DFT results

1. adsorbate-free β-Si3N4(10-10), surface Si atom (bonded to 3 N, and to P of the adsorbate; 0.2 Å above the adsorbate-free surface's top heavy atom) beside intact adsorbed PH3, θ = 0.76 nm⁻²: HSE06 ΔSCF on r2SCAN+rVV10 geometries (remark: its lab check passed, but had no case like this) binding energy E_b of the silicon 2p3/2 level with respect to the vacuum level of the surface without adsorbates (calibrated to one measured line) 108.15 eV, Si 2p3/2 BE shift from the substrate signal 0.71 eV
2. Si0.5Ge0.5(100)-(2×1), with one Cl on each dimer atom, surface Si atom (bonded to Cl and Ge, and to 2 O of the adsorbate; 1.2 Å below the adsorbate-free surface's top heavy atom) beside reacted O3 (split into 2 × O (on Si) and O (on Ge and Si)), coverage 0.82 per nm²: r2SCAN ΔSCF on r2SCAN+rVV10 geometries (remark: one random arrangement of the alloy; other products may be lower) binding energy E_b of the silicon 2p3/2 level with respect to the vacuum level of the surface without adsorbates (calibrated to one measured line) 107.29 eV, Si 2p3/2 BE shift from the substrate signal 1.98 eV, Si 2p3/2 CLS in the initial-state approximation, relative to the substrate peak 0.84 eV, final-state term of ΔE_B(Si 2p3/2) relative to the substrate peak 1.14 eV